{"formula": "Ta2W4Mo", "sg": "R-3m", "case": "+1.2% uniaxial strain along [0001]", "xc": "PET-OMat-S (machine-learned potential)", "E(ε) − E(0) [meV/atom]": 1.794, "uniaxial stress (+ tensile, − compressive) [GPa]": 2.842}
{"formula": "Fe7Ni", "sg": "Cmmm", "case": "+2.4% biaxial strain in the (001) plane", "xc": "PBEsol", "lattice parameter a [Å]": 2.872, "length of lattice vector b [Å]": 4.023, "lattice parameter c [Å]": 15.43, "ρ [g/cm^3]": 8.377, "mean nearest-neighbour distance [Å]": 2.401, "minimum first-shell distance around Ni [Å]": 2.401}
{"formula": "GdCuF6", "sg": "R-3m", "xc": "SevenNet-0 (machine-learned potential)", "volume per atom [A^3/atom]": 11.4}
{"formula": "L12 Ni3Pt", "sg": "Pm-3m, no. 221", "case": "nonmagnetic calculation", "xc": "GW (G0W0@PBEsol)", "calculated band gap Eg [eV]": 0.00}
{"formula": "MgGeZnSe3", "sg": "P3m1, no. 156", "xc": "PET-OMat-S (machine-learned potential)", "E_f [eV/atom]": -0.60}
{"formula": "AlRhNbLi", "sg": "F-43m, no. 216", "xc": "PBEsol", "E_f [eV/atom]": -0.55}
{"formula": "tetragonal Nb5Ge3", "case": "under an applied pressure of 15 GPa", "xc": "HSEsol", "DOS near EF (about ±0.4 eV) [states/eV per atom]": 0.319}
{"formula": "CdBa2Se2F2", "sg": "P-4m2, no. 115", "xc": "HSE06", "volume per atom [A^3/atom]": 25.2}
{"formula": "Zn6AuCuIr4", "sg": "C2/m, no. 12", "case": "ordered variant in Immm", "xc": "HSE06", "calculated band gap Eg [eV]": 0.00}
{"formula": "Ba2ZrTaO6", "sg": "Fm-3m", "xc": "r2SCAN", "volume per atom [A^3/atom]": 14.3}
{"formula": "VNa2CsO4", "sg": "I-42m, no. 121", "xc": "PET-MAD-S 1.6 (machine-learned potential)", "remark": "without LO-TO splitting", "highest optical phonon frequency at Γ [cm-1]": 817}
{"formula": "C2H6Se6", "sg": "P21/c, no. 14", "xc": "r2SCAN+D3(BJ)", "lattice parameter a [Å]": 8.830, "length of lattice vector b [Å]": 4.132, "lattice parameter c [Å]": 15.16, "ρ [g/cm^3]": 3.216, "mean nearest-neighbour distance [Å]": 1.520, "angle β between the conventional lattice vectors a and c [degrees]": 109.9}
{"formula": "FeLuNO", "sg": "P4/mmm, no. 123", "xc": "r2SCAN", "E_f [eV/atom]": -1.67}
{"formula": "Ga4Mn", "sg": "Im-3m, no. 229", "xc": "PBEsol+DMFT", "remark": "not the ground state", "largest local d moment surviving at long times in the paramagnet [μ_B]": 0.629, "maximum equal-time d-shell moment [μ_B]": 1.978, "quasi-particle mass in units of the bare band mass": 1.652}
{"formula": "Co5Cr", "sg": "Amm2, no. 38", "xc": "mBEEF", "remark": "doubtful", "total magnetic moment per atom [μ_B/atom]": 0.90}
{"formula": "ScNaSe2", "sg": "P63/mmc, no. 194", "case": "in the NaScS2 lattice", "xc": "HSE06", "calculated minimum vertical band gap [eV]": 2.859}